Calculations on the oxygen self-interstitial in cubic perovskite SrTiO₃ with r2SCAN with HSE06 band edges (remark: further charges may be stable; The perfect crystal gains by a distortion that a defect or a carrier set off in another calculation, so it is probably unstable at 0 K, and these numbers are for the undistorted form) yield a FWHM at 300 K of the luminescence from hole capture by a centre of charge -2 of 0.62 eV. Calculations on the triclinic BaCuP₂O₇(0 1 1̄) surface (#2) (terminated by O over O, Ba and CuPO₂) with r2SCAN yield a surface energy γ of 0.6 J/m^2. Calculations on HgIn4As4Se (R3m) with r2SCAN+rVV10 with HSE06 band edges yield a p-type limit of EF − EV of 0.70 eV and a depth of the n-type pinning level below EC of -0.66 eV. Calculations on fluorine substituting for oxygen in cubic hafnium vanadium oxide (HfV₂O₇) (#205) (site 24d at 0.06 0.7 0.41) with HSE06 (remark: further charges may be stable) yield a (+/0) defect level above the top of the valence band of 2.86 eV and a (+/0) defect level below the bottom of the conduction band of 1.29 eV. With r2SCAN with HSE06 band edges, we obtain for interstitial Cu in type-II clathrate Ge (Fd-3m) (in the growth that favours it most) a formation energy with the Fermi level at midgap of 0.60 eV. With HSE06, we obtain for the (001) surface of Ca3InP3 (Pnma) (ending in Ca over Ca and P, from the bulk band edges) a CBM depth below vacuum of 1.3 eV. With r2SCAN, we obtain for the (0001) surface plane of hexagonal calcium copper zinc phosphide (Ca₂CuZn₂P₃) (#194) (terminated by Zn over P, from the bulk band edges) a CBM depth below vacuum of 3.4 eV. Calculations on the complex formed by lanthanum substituting for hafnium and titanium substituting for hafnium in monoclinic hafnium zirconium oxide (HfZrO₄) (#7) (an ordered alloy) with HSE06 (remark: the host may rearrange around La_Hf–Ti_Hf(+1)) yield a defect magnetic moment μ in the q = +1 state of 2 μB. With HSE06, we obtain for the complex formed by antisite silicon on the hafnium sublattice and a missing oxygen atom in zircon-type HfSiO₄ (remark: some electrons of v_O(-3) may be the host's own) a pairing energy for n-type limit, EF = Ec (energy released on pairing) of -1.36 eV. With HSE06, we obtain for the rhombohedral AgCSO₃F₃(112̄0) surface (#148) (terminated by half a plane of Ag₂C₂S₂ over F, from the bulk band edges) a CBM depth below vacuum of 3.0 eV. With HSE06, we obtain for Ta vacancy in B-Ta2O5 (C2/c) a (+/0) defect level above the top of the valence band of 0.73 eV, a (+/0) defect level below the bottom of the conduction band of 3.97 eV, a (0/-) defect level above the top of the valence band of 1.81 eV, a (0/-) defect level below the bottom of the conduction band of 2.90 eV, a (-/2-) defect level above the top of the valence band of 2.27 eV and a (-/2-) defect level below the bottom of the conduction band of 2.43 eV. Calculations on a missing nickel atom in tetragonal titanium nickel gallium antimonide (Ti₂Ni₂GaSb) (#122) with r2SCAN with HSE06 band edges yield a photoluminescence linewidth at 300 K for recombination of a conduction-band electron with the defect in charge state +1 of 0.19 eV. Calculations on a missing copper atom in wurtzite-kesterite Cu₂ZnSiS₄ (site 2a at 0 0.15 0) with HSE06 yield a (0/-) defect level above the top of the valence band of 0.17 eV and a (0/-) defect level below the bottom of the conduction band of 2.88 eV. Calculations on a missing bismuth atom in monoclinic Bi₄Ti₃O₁₂ (site 2a at 0.45 0.25 0.74, in the growth that favours it most) with r2SCAN with HSE06 band edges yield a defect formation energy at the valence band maximum (q = +3) of 2.39 eV and a defect formation energy at the valence band maximum (q = -3) of 6.43 eV. Calculations on O vacancy in In12Ga4Ir2O15 (Pnn2) (site 4c at 0.2 0.56 0.23) with DD-RSH-CAM (remark: further charges may be stable; By its imaginary polar vibration the perfect crystal would distort at 0 K, and these numbers are for the undistorted form) yield a (2+/0) defect level above the top of the valence band of 1.61 eV and a (2+/0) defect level below the bottom of the conduction band of 1.05 eV. With r2SCAN+rVV10, we obtain for a neutral missing hafnium atom in rhombohedral hafnium sulfide (HfS₂) (#166) (Hf-rich) an E_f of 8.3 eV. With r2SCAN, we obtain for the B2 VRu(1 0 0) surface (terminated by half a plane of Ru over V) a work function φ of 3.6 eV. With DD-RSH-CAM, we obtain for H vacancy in Rb3PdH5 (P4/mbm) (site 2b at 0 0 0.5) (remark: further charges may be stable) a (+/0) defect level above the top of the valence band of 3.57 eV, a (+/0) defect level below the bottom of the conduction band of 1.79 eV, a (0/-) defect level above the top of the valence band of 4.59 eV and a (0/-) defect level below the bottom of the conduction band of 0.77 eV. With HSE06, we obtain for the complex formed by a missing aluminum atom and a hydrogen interstitial in θ-Al₂O₃ (#12) (remark: v_Al–H_i(-4) may not be converged) a defect magnetic moment μ in the q = -4 state of 0 μB. With HSE06, we obtain for the complex formed by nitrogen substituting for oxygen and a missing gallium atom in monoclinic indium gallium zinc oxide (InGaZnO₄) (#10) (an ordered alloy) (remark: the host may rearrange around N_O–v_Ga(0); the host may rearrange around v_Ga(0); v_Ga can rearrange into a lower defect) a pairing energy for N_O× + v_Ga× ⇌ (N_O–v_Ga)× (energy released on pairing) of 3.36 eV. Calculations on the (0 0 1) surface plane of monoclinic hafnium copper silicide (Hf₄CuSi₄) (#12) (terminated by HfSi over HfSi and Cu) with r2SCAN yield an outward shift δz of outer Hf atoms with respect to mid-slab of -0.11 Å and an outward shift δz of outer Si atoms with respect to mid-slab of 0.10 Å. With r2SCAN+rVV10, we obtain for the monoclinic PdSiS₃(2 0 1̄) surface (#12) (terminated by S over Pd, from the bulk band edges) a CBM depth below vacuum of 4.8 eV. Calculations on a missing oxygen atom in tetragonal SnGeO₄ (#109) (site 8b at 0 0.19 0.73, in the growth that favours it most) with r2SCAN with HSE06 band edges yield a defect formation energy at the valence band maximum (q = +2) of -3.26 eV and a defect formation energy at the valence band maximum (q = 0) of 1.69 eV. Calculations on tetragonal BeZnSi₂P₄ (#82) with r2SCAN with HSE06 band edges yield a p-type limit of EF − EV of 0.09 eV and a depth of the n-type pinning level below EC of -0.12 eV. Calculations on the complex formed by tin substituting for silicon and tin substituting for silicon in alpha-quartz SiO₂ with r2SCAN yield a pairing energy for Sn_Si× + Sn_Si× ⇌ (Sn_Si–Sn_Si)× (energy released on pairing) of -0.17 eV. Calculations on the (101) surface of C12H12Dy2N2O16 (P-1) (ending in half a plane of H over O) with r2SCAN+rVV10 (remark: 4f levels left out) yield a computed band gap at the surface of 3.16 eV. Calculations on the complex formed by lanthanum substituting for zirconium and strontium substituting for zirconium in monoclinic ZrO₂ (#14) with HSE06 (remark: the host may rearrange around La_Zr–Sr_Zr(-1)) yield a (-/3-) defect level above the top of the valence band of 1.73 eV and a (-/3-) defect level below the bottom of the conduction band of 3.48 eV. With r2SCAN+rVV10, we obtain for monoclinic thallium indium protactinium chloride (TlIn₂PaCl₈) (#10) an IE (monolayer) of 6.11 eV, a monolayer electron affinity of 5.20 eV, a layer height h from lowest to highest nucleus of 3.19 Å, a d_interlayer (bulk) of 5.09 Å and a closest atomic contact between neighboring layers of 3.35 Å. Calculations on Ni on Zn's site in Zn4Se3S (R3m) (site 3a at 0 0 0.25, in the growth that favours it most) with r2SCAN with HSE06 band edges yield a defect formation energy at the valence band maximum (q = +2) of 0.84 eV, a defect formation energy at the valence band maximum (q = +1) of 0.20 eV, a defect formation energy at the valence band maximum (q = 0) of 0.43 eV, a defect formation energy at the valence band maximum (q = -1) of 2.28 eV and a defect formation energy at the valence band maximum (q = -2) of 5.48 eV. With r2SCAN, we obtain for the (1 0 0) surface plane of tetragonal silver bismuth fluoride (AgBiF₄) (#123) (terminated by half a plane of BiF₂ over AgF₂) a mean tensile surface stress (τ11 + τ22)/2 of 0.7 N/m. Calculations on the (1 1 0) surface plane of cubic barium gallium oxide (Ba₁₂Ga₃O₄) (#204) (terminated by 2 Ba over Ba) with r2SCAN+rVV10 yield a work function φ of 2.2 eV. Calculations on the tetragonal Cu₂Te₂O₅Cl₂(1 1 0) surface (#81) (terminated by O over Cl, from the bulk band edges) with r2SCAN yield an ionization potential (IP) of 6.6 eV.